| compound | space group | case | theory | remark | result |
|---|---|---|---|---|---|
| W(NtBu)2(NMe2)2 adsorbed on TiN(111), with a full layer of O in the places of the next N | - | adsorbed as the whole molecule, 0.68 per square nanometre | r2SCAN+rVV10 | an idealized termination; a bond of the surface opens | surface distortion energy 1.47 eV; adsorbate deformation energy 0.55 eV; interaction energy of the strained adsorbate and surface in the distortion/interaction analysis -3.82 eV; nonlocal dispersion contribution to the adsorption energy -0.79 eV |
| amorphous In-Ga oxide (In:Ga = 1:1) | - | Ga atom (with a share of the trapped electrons; neighbours O at 1.87, 1.87 and 1.96 Å; nearest metal Ga at 2.50 Å; 1.51 Å from the defect) at an O vacancy (charge 0; the missing O was bonded to 3 Ga; nearest metals Ga at 1.5 Å, Ga at 1.7 Å, Ga at 2.5 Å, In at 3.0 Å and Ga at 3.3 Å) | r2SCAN | not checked against measurements; a learned potential made the glass; with the core hole its sign may differ | initial-state Ga 1s core-level shift (CLS) from the mean Ga binding energy in the defect-free film 0.03 eV; Ga 1s binding energy shift in the initial-state approximation, relative to the same atom without the defect 0.04 eV |
| amorphous InGaZnO4 of low density (5.53 g/cm³) | - | In atom (bonded to 5 O; 3.81 Å from the defect) at interstitial H (charge -1; as H on metal; nearest metals Zn at 1.6 Å, Zn at 1.7 Å, Zn at 2.9 Å, Zn at 3.1 Å and In at 3.3 Å) | HSE06 on r2SCAN geometries | such values missed their lab check, which had only other elements; a learned potential made the glass; usually not the lowest form at this charge | C_Q(¹¹⁵In) 284 MHz |
| monoclinic (P21/c) Hf$_{0.5}$Zr$_{0.5}$O$_{2}$ where Al and Ge occupy 12.5% and 6.25% of the cation sites and compensating vacancies occupy 3.12% of the O sites | - | fully relaxed, single Hf$_{13}$Zr$_{13}$Al$_{4}$Ge$_{2}$O$_{62}$ SQS | r2SCAN | not checked against measurements | mean electronic dielectric constant 4.43 |
| clean (110) surface of tungsten | - | tetrakis(dimethylamido)molybdenum adsorbed on a full inhibitor layer of aniline (bound by aniline → C6H6N* + ½ H2; 2.0 per nm²), less one molecule per cell,, 1.48 nm² of surface per supercell | r2SCAN+rVV10 | - | shortest adsorbate–surface N–W distance (N of the adsorbate, W of the surface) 2.23 angstrom; shortest adsorbate–surface Mo–W distance (Mo of the adsorbate, W of the surface) 2.55 angstrom; height of the precursor Mo atom above the topmost heavy atom of the undisturbed layer -0.1 angstrom; net charge of the adsorbed molecule by Bader charge analysis -1.04 e |
| aqueous [GeF3(OH)2]⁻ | - | trigonal bipyramidal, singlet | ωB97M-V/SMD//B3LYP-D4 with 12 explicit outer waters | - | Σq_IAO(outer H2O) -0.11 e |
| wurtzite GaN containing 25 at.% scandium relative to total cations | - | (0001) epitaxial film, +2% biaxial strain, alloy modeled by one Ga$_{36}$Sc$_{12}$N$_{48}$ SQS | LDA | not checked against measurements | static dielectric tensor component ε$_{11}$ = ε$_{22}$ at constant strain (3 ∥ c) 11.16; static k value along c at fixed strain 14.15 |
| monoclinic ZrO$_{2}$ | - | Re on the Zr site ($\mathrm{Re_{Zr}}$), M$_{tot}$ = 0 μ_B at q = -3, M$_{tot}$ = 1 μ_B at q = -4, metastable state at q = -3 | r2SCAN | one charge is never the lowest (negative U); a lower electronic state was found; this method missed its lab check | (4−/3−) thermodynamic transition level above the valence band edge 3.31 eV; (4−/3−) thermodynamic transition level below the conduction band edge 0.84 eV |
| low-cristobalite SiO$_{2}$(101) carrying 4.9 single (Q³) SiOH groups per 100 Å² | - | reaction O-H* + TiF4 → O-TiF3* + HF (first ligand exchange), simulation box cross-sectional area: 1.63 nm2 | r2SCAN+rVV10 | - | length of the newly formed Ti–O bond in the product 1.79 angstrom |
| amorphous Si3N4 with 4.3 NH2 and 4.3 NH per nm² | - | tetrakis(tert-butoxo)hafnium adsorbed, 2.33 nm² cell | transition-state theory on optB88-vdW//r2SCAN+rVV10 | not checked against measurements; one patch of a glass that a learned potential made; the slab has a lower form | activation energy for molecular desorption from the Arrhenius equation at 250 °C 1.54 eV; log10 of the rate coefficient for molecular desorption in s⁻¹ at 150 °C 5.6; log10 of the rate coefficient for molecular desorption in s⁻¹ at 250 °C 9.2; log10 of the rate coefficient for molecular desorption in s⁻¹ at 350 °C 11.6 |
| dissociation of adsorbed CN into C* and N* on Cu(111) | - | - | RPBE//rev-vdW-DF2 | the surface itself rearranges | E$_{TS}$ − E$_{IS}$, with the adsorbed reactant as initial state 4.34 eV |
| CuAu-I ordered In$_{0.5}$Ga$_{0.5}$As | - | Ga vacancy complexed with an interstitial H atom ($\mathrm{V_{Ga}}$–$\mathrm{H_{i}}$), ordered alloy, lowest-energy configuration for each charge state | HSE06 | not checked against measurements | P$_{min}$ (q = -1, E$_{F}$ at VBM), lowest principal value of the elastic dipole tensor P$_{ij}$ (P > 0 for expansion) -3.6 eV; middle principal elastic dipole moment at charge -1, Fermi level at VBM (sign convention: positive expands the crystal) -0.5 eV; highest principal component of the elastic dipole tensor, P$_{max}$ (charge state -1, Fermi level at the valence band maximum, positive for expansion of the host) -0.1 eV |
| intermetallic CuAl$_{2}$ | I4/mcm, tetragonal | Al vacancy ($\mathrm{V_{Al}}$) | r2SCAN + dilute-defect thermodynamics | not checked against measurements | E$_{f}$,eff (low T, stoichiometric composition) 1.24 eV |
| Si(100)-(2×1), with one H on each dimer atom | - | etch step (*Si)2(*SiH)SiH + H2O2(g) → (*Si)2(*SiH)Si(OH) + H2O(g) (H2O2 replacing H), 1.18 nm² cell | ωB97M-V//r2SCAN+rVV10 | not checked against measurements | energy of reaction between the separated reactants and the separated products -4.26 eV |
| MgF$_{2}$(110) surface | - | reaction MgH* + F* + H2(g) → MgH2* + HF(g) at a top Mg atom (originally bonded to 5 F), periodic surface cell, 1.58 nm² in area | r2SCAN+rVV10 | not checked against measurements; a state may be metastable | reaction energy ΔE for taking up the ligand 2.63 eV |
| the reaction CH3N(CH2)CH3* → CH3N(CH)CH3* + H* on Rh(111) | - | - | r2SCAN+rVV10//rev-vdW-DF2 | not checked against measurements; the slab's lower magnetic state isn't used | reaction energy with each species adsorbed separately -0.27 eV |
| RhAl | Pm-3m | free-standing 1.84 nm diameter [100] nanowire, 60 atoms per repeat, as Al30Rh30 | r2SCAN | not checked against measurements | formation energy per atom relative to the parent bulk crystal at 0 K 0.416 eV/atom; excess energy normalized by the nominal surface area at 0 K 2.32 J m-2 |
| gaseous SiH(NHtBu) | - | name: (tert-butylamido)hydridosilicon | r2SCAN-D4//ωB97X-D3(BJ) | not checked against measurements | vertical ionization energy 8.07 eV; adiabatic ionisation potential (AIP) 7.67 eV |
| CF adsorbed on bare α-Al2O3(0001) | - | coverage 0.73 per nm², intact | rev-vdW-DF2//r2SCAN+rVV10 | not checked against measurements; at best metastable, as a reacted form is lower in r2SCAN+rVV10 | E$_{ads}$ (negative for stable adsorption) -1.64 eV |
| OH-terminated amorphous TiO$_{2}$ (4.1 OH nm⁻²) | - | reaction [C6H6N]* + MoCl5 → Cl* + [C6H6N]MoCl4 at a full inhibitor layer of aniline (bound by aniline + OH* → C6H6N* + H2O; 2.7 per nm²), less one molecule per cell,, A = 1.46 nm², P = 10 Pa | transition-state theory on optB88-vdW//r2SCAN+rVV10 | not checked against measurements; from a constrained structure, not a true saddle; one patch of a glass that a learned potential made; the products lie above the transition state; with estimated vibrations | Arrhenius activation energy referenced to the adsorbed state at 400 °C 0.15 eV; log10[k(400 °C)/s⁻¹] for the adsorbed precursor state reacting 12.1; log10 of the reactive sticking probability at 400 °C 0.0 |
| solid In(acac)(Me)2 | - | molecular crystal, space group P$\bar{1}$, Z = 2 in the primitive cell | r2SCAN+rVV10//rev-vdW-DF2 | the same calculation in rev-vdW-DF2 missed its lab check on differences between like compounds | static energy of sublimation ΔE$_{sub}$, phonons and molecular vibrations excluded 107.0 kJ/mol; ΔH$_{sub}$(298 K) 100.7 kJ/mol |
| single Zn atom on freestanding GaSe monolayer with one Se vacancy in the top Se layer | - | - | r2SCAN+rVV10 | not checked against measurements; a trap on the path costs more to leave; from below, a trap on the path costs more to leave | through-layer migration barrier for an atom landing on the upper face, relative to its landing site 1.16 eV; E$_{a}$ for penetration of the sheet from below, from the landing site 1.01 eV |
| MoP | P-6m2 | free-standing 0.8 nm thick (0001) film, 5 atomic layers, both faces Mo-terminated | r2SCAN | magnetic here, unlike the bulk, perhaps spuriously; functionals differ widely on its moments | DOS at E$_{F}$ 0.692 states/(eV atom) |
| the gas-phase dissociative ionization e⁻ + 1,4-C6H4(NH2)2 → C6H7N2⁺ (SMILES [NH]c1ccc(N)cc1) + H + 2 e⁻ | - | parent molecule: 1,4-diaminobenzene | CCSD(T)//ωB97X-D3(BJ) | - | 0 K thermochemical threshold energy 10.23 eV |